Computed values

- monoclinic HfO₂(001) hydroxylated to 7.6 bridged OH groups/nm², O atom (bonded to C) of intact adsorbed CO, adsorbate coverage of 0.95 per nm²: r2SCAN on r2SCAN+rVV10 geometries ground-state QTAIM charge of O -1.13 e
- alpha-aluminum(III) oxide, platinum-on-aluminum substitution (Pt_{Al}), charge -1, spin 1, about C3 symmetry, nucleus: Pt with 6 O at 2.09 to 2.22 Å, part of the defect and with the most spin: DD-PBE0 on HSE06 geometries (remark: transition-metal guests' couplings missed their lab check; much of the isotropic part may be the PAW potential's error; the orbital term is left out, and may be large) isotropic ¹⁹⁵Pt hyperfine coupling constant A_iso -1523 MHz
- gas-phase ion-pair formation e⁻ + LaCl2(NEt2) → LaCl2⁻ + NEt2⁺ (rearranged) + e⁻: PBE0-D3(BJ)//ωB97X-D3(BJ) (remark: not checked against measurements) minimum energy thermochemically required for the reaction at 0 K 7.65 eV
- amorphous oxide with a metal composition of In:Ga:Zn = 4:2:3, mean spectrum of 8 random O atoms, quenched, defect-free, sample ID 6, 1 eV broadening applied, energy calibrant: measured ZnO peak: r2SCAN with half a core hole (remark: not checked against measurements; a learned potential made the glass) O K-edge absorption intensity at the top of peak 1 of 2 (as a cross section) 1.04 Mb, O K-edge XAS intensity at the top of peak 2 of 2 (as a cross section) 0.87 Mb
- bare Ru(0001), band of the antisymmetric C-H stretch of CH3 bonded to O (2 modes per cell) at the reacting site before the step OMe* → O* + CH3* (earlier: OMe is adsorbed alone), 1.0 nm² cell: rev-vdW-DF2 mean bond length ⟨r⟩ of the stretching bonds 1.102 angstrom
- gaseous In(NHMe)3, name: tris(methylamido)indium: CCSD(T)//ωB97X-D3(BJ) (remark: not checked against measurements) vertical ionization potential 8.13 eV, adiabatic IE 7.62 eV, AEA 0.56 eV, anion VDE 1.21 eV
- hexagonal Ta₂AlC (tantalum aluminum carbide) (P6₃/mmc), diffusion of interstitial lithium: r²SCAN μ(Li) at the transition state 0 μ_B, V_rel (saddle point) 9.5 Å^3, shortest Li-Al interatomic distance at the saddle point 2.16 angstrom, shortest Li-Ta interatomic distance at the saddle point 2.57 angstrom
- monoclinic ZrO2 (P21/c), Nb on Zr's site next to interstitial O, charge 0, spin 1/2, about C1 symmetry, nucleus: O with 1 O at 2.03 Å and 3 Zr at 2.10 to 2.21 Å, 2.03 Å from the atom with the most spin: r2SCAN on HSE06 geometries (remark: this charge is never the stable one; in a test radical the isotropic part was over 25% off the all-electron value) ¹⁷O hyperfine coupling (A_xx + A_yy + A_zz)/3 -70.3 MHz, anisotropic ¹⁷O hyperfine coupling constant b (A∥ = a + 2b) -66.3 MHz
- adsorbate-free Ge(100) with buckled Ge-Ge dimers in a p(2×2) arrangement, N atom (in C2H6N; bonded to 2 C, and to Ge of the surface) of the adsorbed product of the step Ta(NMe2)5 → Ta(NMe2)4* + NMe2*, adsorbate coverage of 0.78 per nm²: r2SCAN ΔSCF on r2SCAN+rVV10 geometries (remark: its lab check passed, but had no case like this; the product may have lower forms) N 1s binding energy (referenced to the vacuum level of the adsorbate-free surface, calibrated to one measured line) 402.85 eV
- reaction Ir(MeCp)(chd)* + O* → Ir(cyclo[C(CH2)CHCHCHCH])(chd)* + OH* on Ir(211) precovered with 7.7 O per nm², 1.82 nm² cell, chd: 1,3-cyclohexadiene: RPBE//rev-vdW-DF2 (remark: an adsorbate's ring lies on the surface, and has nearly left its metal; an adsorbed state may be short-lived; the barrier may be too low, as DFT didn't follow the whole path) E_a relative to separately adsorbed reactants 0.94 eV
- gas-phase ligand exchange Cu(iPr-amd) + SiH(CH3)3 → CuH + Si(CH3)3(N(C(CH3)(NCH(CH3)2))(CH(CH3)2)), iPr-amd: N,N'-diisopropylacetamidinate: ωB97X-D3(BJ) r_Cu–H (new bond in product 1) 1.49 angstrom, Mayer bond order between the newly bonded Cu and H atoms in the first product 1.02, Hirshfeld atomic charge of copper in product 1 0.20 e, r(Si–N) for the bond formed in the second product 1.78 angstrom, Mayer bond index for the Si-N bond formed in the second product 1.04, net charge on Si in the second product from Hirshfeld population analysis 0.41 e
- bare tetragonal W2N(001), of the β-Mo2N type, etch step HCl(g) → Cl (on 1 W) + H (on 1 W) (HCl splitting its H-Cl bond, starting over W and N), A = 1.46 nm² per surface cell: r2SCAN+rVV10 (remark: not checked against measurements; no saddle was found; the surface is metastable, as it has a lower form) transition-state energy relative to the initial state of the path 0.00 eV
- isolated Ni adatom on Ti(0001) under 3% biaxial tensile strain: transition-state theory on r2SCAN+rVV10 with PBEsol's prefactor (remark: not checked against measurements; the adatom is metastable, as it's lower once it enters or rearranges the surface; only a scale, as the barrier is under 3 kT) single-path hopping rate in the most favorable direction at 250 °C 1.8e+11 s⁻¹, single-path hopping rate in the most favorable direction at 400 °C 3.4e+11 s⁻¹
- gaseous InCl2(NMe2), name: dichloro(dimethylamido)indium: G0W0@ωB97X-D3(BJ)//ωB97X-D3(BJ) (remark: not checked against measurements) binding energy of occupied level 2, counted from the highest, with levels of like energy grouped 11.4 eV, binding energy of occupied level 3, counted from the highest, with levels of like energy grouped 11.6 eV, binding energy of occupied level 4, counted from the highest, with levels of like energy grouped 12.1 eV, binding energy of occupied level 5, counted from the highest, with levels of like energy grouped 12.3 eV, binding energy of occupied level 6, counted from the highest, with levels of like energy grouped 12.5 eV, binding energy of occupied level 7, counted from the highest, with levels of like energy grouped 13.6 eV
- wurtzite aluminium nitride (P6₃mc), vacancy-germanium pair (V_{Al}–Ge_{Al}), charge 0, spin 1, about C1 symmetry, nucleus: Al with 4 N at 1.87 to 1.89 Å, 1.87 Å from the atom with the most spin, the higher in isotropic coupling's size of 2 such: r2SCAN on HSE06 geometries e²qQ/h of ²⁷Al -3.45 MHz, spin-up minus spin-down electron count in the atom's Voronoi cell -0.003 electrons
- amorphous oxide with a metal composition of In:Ga:Zn = 3:1:1, In atom (bonded to 4 O; to 5 O without the defect; 2.33 Å from the defect) at an O vacancy (charge 0; the missing O was bonded to 4 In; nearest metals In at 1.9 Å, In at 2.3 Å, In at 2.6 Å, In at 2.6 Å and In at 2.8 Å): LAK on r2SCAN geometries (remark: such values missed their lab check, which had only other elements; a learned potential made the glass; it may ionize in a larger cell) ¹¹⁵In nuclear quadrupole coupling constant (C_Q) -343 MHz
- [Ce(CH₄N₂O)(H₂O)₇]³⁺ in aqueous solution, dodecahedral, doublet, ligand bound by 1 carbonyl O; ligand, in any protonation state: urea: B3LYP-D4/C-PCM with no outer waters largest harmonic wavenumber 3837 cm-1
- amorphous oxide with a metal composition of In:Ga:Zn = 1:4:1, Ga atom (bonded to 6 O; 3.44 Å from the defect) at interstitial H (charge -1; as H on metal; nearest metals Ga at 1.6 Å, Zn at 1.8 Å, Ga at 2.8 Å, Ga at 2.9 Å and Ga at 3.0 Å): HSE06 on r2SCAN geometries (remark: such values missed their lab check; a learned potential made the glass; usually not the lowest form at this charge) ⁷¹Ga quadrupole coupling C_Q (eQV_zz/h) 19.3 MHz
- gas-phase dissociative ionization e⁻ + Ta(NtBu)(NH2) → Ta(NH2)⁺ + NtBu + 2 e⁻: CCSD(T)//ωB97X-D3(BJ) (remark: not checked against measurements; a large triples correction; spin-contaminated; a ground state's spin is unsure) minimum energy thermochemically required for the reaction at 0 K 13.11 eV
- O-deficient site (V_O) with added N close to the a-SiO₂/a-InGaZnO₄ interface, a-InGaZnO₄ side of interface 2, d = 2.2 Å: HSE (remark: one site in one model; the glass itself may hold the carrier; this method missed its lab check) E(0/-1) − E_V, with E_V of amorphous InGaZnO₄ 2.18 eV
- interstitial H near the Al₂O₃/In₀.₅Ga₀.₅As(110) interface, 0.2 Å into the amorphous Al2O3 from interface 2, the lower (110) face of In0.5Ga0.5As against Al2O3, bonded to 1 As at charge +1, bonded to 1 Al + 1 Ga at charge -1, Fermi level at the VBM of In0.5Ga0.5As, against H2 molecules: HISS (remark: one site in one model; not checked against measurements) ΔH_f (q = +1) -0.62 eV
- low-density non-crystalline InGaZnO₄ (mass density 4.75 g/cm³), O atom (of a hydroxyl; neighbours Zn at 1.98 Å (which has 4 O), Zn at 2.10 Å (3 O), In at 2.54 Å (6 O); H at 0.966 Å; 0.97 Å from the defect) at interstitial H (charge -1; as a hydroxyl; nearest metals Zn at 2.6 Å, Zn at 2.7 Å, In at 3.0 Å, Ga at 3.5 Å and In at 3.8 Å): HSE06 on r2SCAN geometries (remark: such values missed their lab check; a learned potential made the glass; the structure isn't a minimum in HSE06; metals trap two of the electrons, and in HSE06 such forms are almost never as stable as charge +1; includes a lasting rearrangement of the glass) ¹⁷O C_Q -6.53 MHz, electric field gradient asymmetry parameter 0.30
- wet-etch step in which OH⁻ breaks the Si-O bond of Si(OH)₃-OH in water, explicit solvation by 6 further H2O, 1 mol dm⁻³ etchant, by an associative mechanism: ωB97M-V/SMD//B3LYP-D4 (remark: this method missed its lab check) electronic energy of the reactant complex relative to the isolated reactants -87.5 kJ/mol, ΔE_el(separated reactants → TS1, Si–O formation + H transfer) -34.8 kJ/mol, E_elec rel. to isolated reactants (INT, adduct) -71.6 kJ/mol, electronic energy of TS2 (Si-O bond cleavage and H transfer) relative to the separated reactants -34.8 kJ/mol, E_elec(PC) rel. to isolated reactants -87.6 kJ/mol
- orthorhombic Hf₀.₅Zr₀.₅O₂ capacitor with W(001) electrodes and 6.0 excess oxygen atoms per nm², Zr atom (bonded to 6 O at 2.07 to 2.19 Å and 1 F at 2.10 Å; bonded to the added F; 2.9 Å into the orthorhombic Hf0.5Zr0.5O2 from the electrode's outer plane that the polarization points towards) at interstitial F (2.5 Å into the orthorhombic Hf0.5Zr0.5O2 from the electrode's outer plane that the polarization points towards) in a stack: LAK ΔSCF on r2SCAN geometries (remark: atoms' shifts narrowly missed their lab check; one small model of the interface; the stack has a lower, rebuilt form; includes a wider rearrangement of the stack; without the defect, a final state screened by an electron from the metal, up to 1 eV under the poorly screened one; a final state screened by an electron from the metal, up to 1 eV under the poorly screened one) Zr 3d core-level shift relative to the same atom in the defect-free structure -0.01 eV